At the r²SCAN+D4 level, the As_Bi^0 defect (3-fold site) in Bi4As2S3 (P-3m1) (36-atom cell, from the pure elements) shows a defect formation energy of 0.79 eV. According to r²SCAN, the V_Ti^0 defect (site 3 of 4) in NbTi4ZrN6 (P3m1) (48-atom cell, from the pure elements) (remark: doubtful: the cells may differ in a second way, such as a distortion that only some of them made, so their differences needn't come from the stated change) has a defect formation energy of 3.30 eV. At the DFT-LDA level, the V_La^0 defect (next to 4 Al and 4 Mg) in Al2La3Mg (P-3m1) (48-atom cell, from the pure elements) (remark: doubtful: it includes the strain energy of another functional's geometry) shows a defect formation energy of 1.66 eV. At the vdW-DF-C09 level, the P_i^0 defect in Y8P3Se4S (R-3m) (32-atom cell, from the pure elements) (remark: doubtful: it includes the strain energy of another functional's geometry) shows a defect formation energy of 1.99 eV. At the MACE-MPA-0 (machine-learned potential) level, the V_Zr^0 defect in CuNiZr4 (P4/mcc) (24-atom cell, from the pure elements) shows a defect formation energy of 2.37 eV. According to r²SCAN, a neutral Ag-on-S antisite (site 4 of 4) in AgS2 (Cc) (36-atom cell, S-rich) has a defect formation energy of 1.68 eV. At the SOGGA level, a neutral Ga-on-Sb antisite in Ga2SbBi (P-4m2) (32-atom cell, from the pure elements) (remark: doubtful) shows a defect formation energy of 0.55 eV. At the PET-MAD-S 1.6 (machine-learned potential) level, a neutral Al vacancy (11-fold site) in BaPt4Al6 (P-6m2) (33-atom cell, from the pure elements) shows a defect formation energy of 2.59 eV. At the DFT-LDA level, the V_Mo^0 defect in Mo2W3Nb (P4/mmm) (24-atom cell, from the pure elements) (remark: doubtful: it includes the strain energy of another functional's geometry) shows a defect formation energy of 3.91 eV. At the WC level, the V_Cs^0 defect (8-fold site) in OsCs3O4 (I4/mmm) (32-atom cell, from the pure elements) (remark: doubtful: it includes the strain energy of another functional's geometry) shows a defect formation energy of 2.26 eV. According to GGA-PBEsol, the Co_Al^0 defect in Al2CoTeO8 (Cmmm) (24-atom cell, from the pure elements) has a defect formation energy of 5.01 eV. At the GGA-PBEsol level, the Sc_Au^0 defect in Ga3AuSc2 (P3m1) (36-atom cell, from the pure elements) shows a defect formation energy of 2.24 eV. According to GGA-PBEsol, the H_i^0 defect in ZrHfN2O (I4mm) (25-atom cell, from the pure elements) has a defect formation energy of 1.38 eV. At the r²SCAN+SOC level, a neutral W interstitial in SrW4O12 (Im-3m) (34-atom cell, from the pure elements) (remark: doubtful: it includes the strain energy of another functional's geometry) shows a defect formation energy of 5.69 eV. According to GGA-PBEsol, the H_i^0 defect in Al5Mn2V (I4/mmm) (32-atom cell, from the pure elements) has a defect formation energy of 0.31 eV. At the HSE level, the Cs_i^0 defect in TiCsTe2 (C2/c) (32-atom cell, from the pure elements) (remark: doubtful: it includes the strain energy of another functional's geometry) shows a defect formation energy of 0.21 eV. At the PET-OMAD-S (machine-learned potential) level, a neutral S-on-Se antisite (site 2 of 3) in Zn4SSe3 (Cm) (32-atom cell, from the pure elements) shows a defect formation energy of -0.29 eV. At the r²SCAN+SOC level, the Ta_Cu^0 defect in CuIr2Ta (P4/mmm) (32-atom cell, from the pure elements) (remark: doubtful: it includes the strain energy of another functional's geometry) shows a defect formation energy of -0.01 eV. At the r²SCAN+D3(BJ) level, the Al_i^0 defect in Al4CaSrO8 (Imm2) (42-atom cell, from the pure elements) shows a defect formation energy of 4.37 eV. At the HSE level, a neutral Rh interstitial in YRh2As2 (P4/nmm) (30-atom cell, from the pure elements) (remark: doubtful: it includes the strain energy of another functional's geometry) shows a defect formation energy of 1.29 eV. According to HSE, the Ni_Al^0 defect (8-fold site) in Al8AgNi6Pt (Cmmm) (32-atom cell, from the pure elements) (remark: doubtful: it includes the strain energy of another functional's geometry) has a defect formation energy of 1.50 eV. At the r²SCAN+SOC level, the Sn_Si^0 defect in Sn3Zr5Si (P63/mcm) (36-atom cell, from the pure elements) (remark: doubtful: it includes the strain energy of another functional's geometry) shows a defect formation energy of 1.29 eV. According to MACE-MPA-0 (machine-learned potential), the O_i^0 defect in Pt3Sr (R-3m) (36-atom cell, Sr-rich) has a defect formation energy of -0.61 eV. According to HSE, the V_As^0 defect in HfAsO4F (C2/m) (28-atom cell, from the pure elements) has a defect formation energy of 9.67 eV.